{"formula": "RbNaH2O2", "sg": "Pm", "case": "N substituting for O (5-fold site), under +1% of biaxial strain in the (001) plane (on the ordered crystal's own axes), 1 in 12", "xc": "r²SCAN", "net spin moment of the cell [μB]": 1, "largest spin moment on one atom [μB]": 0.239}
{"formula": "Zn2CdHgS4", "sg": "P-42m", "xc": "GGA-PBE", "formation energy [eV/atom]": -0.61}
{"formula": "Ga4SbP3", "sg": "P-43m, no. 215", "xc": "GGA-PBE", "density [g/cm³]": 4.464, "mean distance to the nearest neighbour [Å]": 2.443, "lattice constant a [Å]": 5.684, "mean distance from Sb to its 4 nearest neighbours [Å]": 2.583, "mean distance from P to its 4 nearest neighbours [Å]": 2.423}
{"formula": "NbV2Te6", "sg": "C2/m, no. 12", "xc": "GGA-PBEsol", "density [g/cm³]": 7.344, "mean distance to the nearest neighbour [Å]": 2.637, "lattice constant a [Å]": 14.39, "lattice constant b [Å]": 3.539, "lattice constant c [Å]": 9.164, "β of the conventional cell [°]": 111.4}
{"formula": "lanthanum copper oxyselenide", "sg": "P4/nmm, no. 129", "case": "S-on-Se substitution, site fraction 1/8", "xc": "PET-OMat-S (machine-learned potential)", "substitution energy [eV]": -0.15}
{"formula": "Al3Cu (111) surface", "sg": "Pm-3m, no. 221", "case": "11.4 Å thick film", "xc": "GGA-PBEsol", "remark": "doubtful: it includes the strain energy of another functional's geometry", "surface energy [J/m2]": 0.94}
{"formula": "layered MnLi2O3", "case": "neutral Mn vacancy defect, relative to the pure elements, supercell of 36 atoms", "xc": "r²SCAN", "remark": "doubtful: it includes the strain energy of another functional's geometry", "formation energy [eV]": 10.82}
{"formula": "VNbTaN3", "sg": "P3m1, no. 156", "case": "C-on-N substitution (next to 3 Ta and 3 V), site fraction 1/12", "xc": "LDA", "lattice constant a [Å]": 2.866, "lattice constant c [Å]": 8.296, "mean distance from the doped site to its 6 nearest neighbours [Å]": 2.141, "change in volume per atom [%]": 0.408}
{"formula": "alpha-CsCl", "sg": "Pm-3m", "case": "(110) surface, 8.6 Å film", "xc": "LDA", "remark": "doubtful: it includes the strain energy of another functional's geometry", "surface energy [J/m2]": 0.28}
{"formula": "TaNbN2", "sg": "P-6m2", "case": "(11-20) surface, 7.3 Å film", "xc": "LDA", "mean distance to the nearest neighbour [Å]": 2.119, "distance between the film's outermost nuclei [Å]": 5.665, "shortest distance between two atoms [Å]": 2.027}
{"formula": "rubidium hexafluoroarsenate", "sg": "R-3, no. 148", "xc": "GGA-PBE", "theoretical widest gap near the Fermi level [eV]": 5.732, "theoretical gap between filled and empty levels [eV]": 5.732}
{"formula": "Mo4Se5S3", "sg": "Cm", "case": "sheet, 1 layer", "xc": "rev-vdW-DF2", "remark": "doubtful", "ionization energy [eV]": 5.64}